* a-Si$_{2}$N$_{2}$O whose surface holds 1.7 NH$_{2}$, 3.4 OH and 3.4 NH per nm², surface N atom (bonded to 2 H, and to C of the adsorbate; 0.4 Å above the adsorbate-free surface's top heavy atom) beside reacted CO (turned into CH2NO (with NH2 from the slab, on Si)), coverage 0.85 per nm²: r²SCAN+rVV10 (remark: one small patch, and a learned potential made the glass; the surface is metastable, as it has a lower form; other products may be lower) interatomic distance between bonded N and H atoms 1.01 Å, N–C bond length to the adsorbate 1.36 Å
* otherwise H-passivated Ge(001)-2×1 surface, reaction B2H6(g) → BH3* + BH3(g) (dissociative adsorption; one BH3 stays on the Ge atom) at the two atoms of one dimer (bare Ge and bare P), 2.56 nm² cell: HSE06-D3(BJ)//r²SCAN+rVV10 (remark: not checked against measurements) adsorption energy prior to reaction, negative for binding -0.32 eV, energy change on going from the separated reactants to the separated products 1.34 eV, energy of reaction from isolated reactants to isolated products, at the best site identified 0.68 eV
* lone V ad-atom directly on TaC(100), with no layer in between: rev-vdW-DF2 (remark: the same calculation in r2SCAN+rVV10 missed its lab check on metal adatoms) ΔE$_{ads}$ from the free atom (negative = exothermic) -3.426 eV
* H$_{3}$O⁺-assisted cleavage of the Sc–N bond by HF in water for the Sc(OH)$_{2}$(H$_{2}$O)-NHSc(OH)$_{2}$(H$_{2}$O) cluster model of ScN, 3 further explicit waters, etchant at 1 mol/L, its parts already together, a path on which the metal first binds the new group: LC-ωPBE-D3(BJ)/SMD//B3LYP-D4 (remark: this method missed its lab check; the change with temperature is unreliable; the metal has fewer neighbors than in many solids, so may react far more easily than its film; the metal may hold too few waters; ωB97M-V's barriers on metals are below measured ones; forms with a further bridge, which can be much lower, were left out) base-10 logarithm of the per-bond Eyring rate in s⁻¹ at 80 °C and a pre-associated etchant concentration of 1 mol L⁻¹ 5.5
* V$_{2}$N [P-31m, no. 162], gallium impurity atoms dissolved, rich limits set by the pure elements or spontaneous vacancies, ignoring other compounds: r2SCAN meta-GGA (remark: this method missed its lab check) equilibrium activation energy for diffusion by the V vacancy mechanism, relative to its most stable site (V-rich limit) 5.15 eV, equilibrium activation energy for diffusion by the V vacancy mechanism, relative to its most stable site (N-rich limit) 3.51 eV
* reaction of WH$_{3}$(O)Cl with H$_{2}$ to form WH$_{4}$(O) and HCl in the gas phase: collision-limit rate theory on PW6B95-D3(BJ)//ωB97X-D3(BJ) (remark: the same calculation in ωB97M-V missed its lab check on rates; no saddle was found, and the real rate may be far lower) upper bound on log10 k$_{HPL}$ at 100 °C (k in cm³/molecule/s) -34.1, upper bound on log10 k$_{HPL}$ at 200 °C (k in cm³/molecule/s) -28.6, upper bound on log10 k$_{HPL}$ at 300 °C (k in cm³/molecule/s) -25.0, upper bound on log10 k$_{HPL}$ at 400 °C (k in cm³/molecule/s) -22.4
* amorphous oxide with a metal composition of In:Ga:Zn = 1:3:2, In atom (bonded to 5 O; 2.82 Å from the defect) at interstitial H (charge -1; as a hydroxyl; nearest metals Ga at 2.4 Å, Ga at 2.7 Å, Ga at 2.7 Å, Zn at 2.7 Å and Zn at 2.7 Å): r2SCAN meta-GGA (remark: not checked against measurements; a learned potential made the glass; metals trap two of the electrons, and in HSE06 such forms are almost never as stable as charge +1; includes a lasting rearrangement of the glass; without the cell's charged background, about 0.2 eV higher per unit of positive charge; with the core hole its sign may differ) In 1s binding energy shift without final-state effects, relative to the In average in the defect-free film 0.26 eV, ΔE$_{B}$(In 1s, initial state) with respect to the same site in the defect-free cell 0.15 eV
* MgO, pair made of Li at the Mg position and B at the Mg position, charge +1, spin 1/2, about Cs symmetry, nucleus: O with 6 Mg at 2.08 to 2.14 Å, 2.89 Å from the atom with the most spin, mean of 2 alike: r²SCAN on HSE06 geometries (remark: HSE06, which gave the structure, may spread the hole too far; in a test radical the isotropic part was over 25% off the all-electron value) ¹⁷O Fermi contact term -4.52 MHz, A$_{dip}$(¹⁷O) (A∥ = A$_{iso}$ + 2A_dip) -7.00 MHz